Calculated properties

compound & symmetry & system & method & remark & defect formation energy [eV] \\
\hline
Ag2 Al1 Te3 & Cc & neutral V_Te center (site 3 of 3), 36-atom cell, chemical potentials of the pure elements & PBEsol & - & 1.43 \\
WPt6Ni & P4/mmm & neutral H interstitial, 32-atom cell, from the pure elements & r2SCAN+rVV10 & - & 0.51 \\
Al5 As3 Ga1 Sb3 & Cm & neutral Ga_Al center (site 2 of 5), 24-atom cell, chemical potentials of the pure elements & PBEsol+D3(BJ) & doubtful: it includes the strain energy of another functional's geometry & -0.07 \\
Ag1 F1 & P63/mmc & neutral V_F center, F-rich case, periodic cell with 36 atoms & PET-MAD-S 1.6 (machine-learned potential) & - & 2.94 \\
HfZr6In & P-6m2 & neutral In interstitial, 24-atom cell, from the pure elements & HSE06 & doubtful: it includes the strain energy of another functional's geometry & 2.52 \\
Hg3Zn3Se2Te4 & Pmm2 & neutral Hg vacancy (site 2 of 3), 24-atom cell, from the pure elements & HSE06 & - & 1.19 \\
Sr2TlInI6 & R3 & neutral Sr vacancy (site 2 of 2), 30-atom cell, from the pure elements & r²SCAN & - & 5.47 \\
Ag3 Mg4 & R-3 & neutral V_Mg center (next to 7 Ag and 7 Mg), Ag-rich case, periodic cell with 28 atoms & HSE06 & doubtful: it includes the strain energy of another functional's geometry & -0.13 \\